Computed values

PBEsol gives N2OSiTi (Cc) a lattice constant a of 9.553 Å, a lattice constant b of 5.807 Å, a lattice constant c of 5.089 Å, a density of 2.823 g/cm³, a mean distance to the nearest neighbour of 1.711 Å and a β of the conventional cell of 90.11 °.
HSE06 predicts that ITl(001) (Fm-3m) (10.7-Å-thick slab) has a calculated smallest direct gap of 3.193 eV. Measurements on bulk ITl (Cmcm) find a band gap of 2.8 eV.
r2SCAN predicts that Al2B3GaP6 (Cm) has a calculated band gap of 0.81 eV.
HSE06@PBE gives the (100) surface of Si2CN4 (Aea2) (13.8 Å film) an ionization potential of 7.46 eV.
r2SCAN gives Ga2HgTe4 (I-42m) an elastic constant C44 of 17.93 GPa, a Poisson's ratio (Hill average) of 0.282, a longitudinal speed of sound in a polycrystal of 2.951 km/s, a transverse speed of sound in a polycrystal of 1.625 km/s and an elastic Debye temperature of 169.2 K.
PBEsol predicts that the (11-20) surface of LiCaAlF6 (P312) (5.0 Å film) has an electron affinity of 2.12 eV.
LDA predicts that a free-standing 2D crystal of I-Cu2S4W (I-42m) (3L) has a mean electron mass of 0.58 electron masses.
EAM (force field) gives MoW2(010) (Cmmm) (14.3-Å-thick slab) a surface energy of 2.68 J/m².
r2SCAN gives a (110) slab of AgLi (thickness ≈ 13 Å) a calculated band gap of 0.00 eV.
r2SCAN predicts that alpha-CrO4Sr2(001) (12.7-Å-thick slab) has a work function of 3.16 eV.
PBE predicts that hafnium substituting for zirconium in ordered BaZr0.5Ti0.5O3 (Fm-3m) (on 1 of 4 sublattice sites) (remark: doubtful: it includes the strain energy of another functional's geometry) has a substitution energy of -0.24 eV.
LDA gives the (010) surface of AgInS2 (Pna21) (12.3 Å film) an ionization potential of 6.01 eV.
HSE03 predicts that the (11-20) surface of B2PSb (P3m1) (3.5 Å film) has a calculated band gap of 1.31 eV.
r2SCAN gives indium substituting for silicon in ordered Sn1.5Si1.5N4 (P-6) (on 1 of 6 sublattice sites) a substitution energy of 4.62 eV.
PET-OMAD-S (machine-learned potential) gives TaNbC (P3m1) (remark: without LO-TO splitting) a top optical phonon of 647 cm⁻¹.
PET-OMAD-S (machine-learned potential) predicts that BaSrSi4 (I-4m2) has a volume of 23.4 Å³ per atom.
PBEsol gives AsGa5InP5 (P1) a volume of 21.5 Å³ per atom.
SevenNet-l3i5+D3(BJ) (machine-learned potential) predicts that neutral tellurium on the selenium site (site 2 of 2) in ordered In0.75Ga0.25Te0.5Se0.5 (P3m1) (32-atom supercell, elemental reference states) has a defect formation energy of 0.39 eV.
r2SCAN predicts that a neutral oxygen interstitial in rutile GeO2 (P42/mnm) (24-atom supercell) has a largest shift of a host atom of 0.800 Å.
PBE predicts that IIn(001) (Cmcm) (4.7-Å-thick slab) has an ionization potential of 5.34 eV.
r2SCAN predicts that β-P2W(010) (5.6-Å-thick slab) has a work function of 5.08 eV.
vdW-DF2 predicts that pyrite IrO2(110) (8.6-Å-thick slab) (remark: doubtful: it includes the strain energy of another functional's geometry) has a surface energy of 2.04 J/m².
r2SCAN predicts that a neutral lanthanum interstitial in LaO7ScSi2 (C2) (33-atom supercell) has a net spin moment of the cell of 1 μB and a largest spin moment on one atom of 0.210 μB.
HSE06@PBE gives ordered GeS0.5Te0.5(010) (Cm) (6.0-Å-thick slab) a calculated smallest direct gap of 1.075 eV.
HSE06@PBE gives a free-standing 2D crystal of ordered SnSe0.75S1.25 (Cm) (1-layer) (remark: doubtful) an electron affinity of 5.11 eV.
SevenNet-l3i5+D3(BJ) (machine-learned potential) gives HfPdSi (Pnma) an energy of formation of -1.02 eV per atom.
r2SCAN predicts that Ce2NAs (R-3m) has a volume of 20.5 Å³ per atom.
PBEsol predicts that neutral manganese on the bismuth site in a sheet of Bi2MnTe4 (28-atom supercell, elemental reference states) has a defect formation energy of 0.79 eV.
PBEsol gives a (11-20) slab of ordered In0.5Ga0.5P0.5As0.5 (approximately 8 Å thick, indexed in the ordered unit cell, with N on the outermost As sites) an ionization potential of 5.23 eV.
HSEsol gives AlIn2N3 (Cmc21) a calculated band gap of 1.47 eV.
MEAM (force field) predicts that the (100) surface of Fe2CoNi (I-4m2) (3.5 Å film) has a surface energy of 2.19 J/m².
PET-OMat-S (machine-learned potential) gives Br substituting for S in MgCdSSe (R3m) (1 in 7) a substitution energy of 0.43 eV.